DFT results

According to HSE06 ΔSCF on r²SCAN geometries, a pair made of a substitutional Ga impurity at the Hf site and a substitutional Y impurity at the Zr site (GaHf–YZr) in ordered Hf0.5Zr0.5O2 (space group Pc) (polar orthorhombic phase, Hf and Zr in alternate (001) planes, charge 0, atom: Y with 8 O at 2.17 to 3.00 Å, part of the defect) (remark: such values missed their lab check, which had only other elements) has an Y 3d core-level shift with respect to Y_Hf in the -1 charge state of 0.30 eV.
At the HSE06 ΔSCF on r²SCAN geometries level, a pair made of a substitutional Y impurity at the Al site and H at an interstitial site (Y_{Al}–H_{i}) in wurtzite AlN (space group P6_3mc) (charge +1, atom: Y with 5 N at 2.15 to 2.88 Å, part of the defect) (remark: such values missed their lab check, which had only other elements) shows an Y 3d core-level shift with respect to Y_Al in the 0 charge state of 1.11 eV.
At the r²SCAN ΔSCF level, a pair made of a substitutional Y impurity at the Sn site and H at an interstitial site (Y_{Sn}–H_{i}) in α-SnO (space group P4/nmm) (charge 0, atom: Y with 1 H at 2.06 Å and 4 O at 2.22 to 2.23 Å, part of the defect) (remark: such values missed their lab check, which had only other elements; less sure, as charge may have moved towards the hole) shows an Y 3d core-level shift with respect to Y_Sn in the +1 charge state of -0.82 eV and a core-hole screening contribution to the Y 3d binding-energy shift with respect to substitutional Y_Sn with charge +1 of 0.11 eV.